DFT results

crystal & space group & functional & resistivity × MFP, worst axis [×10⁻¹⁶ Ω m²] \\
\hline
Al3 Ti8 & C2/m, No. 12 & DFT (r2SCAN) & 58.6 \\
Ag1 O1 Y1 & Cmce, No. 64 & DFT (r2SCAN) & 59.0 \\
Mo1 Nb2 Ta2 Ti4 & P-1, No. 2 & DFT (r2SCAN) & 11.6 \\
Al5 Ba5 Ge1 & P-6m2, No. 187 & DFT (r2SCAN) & 62.5 \\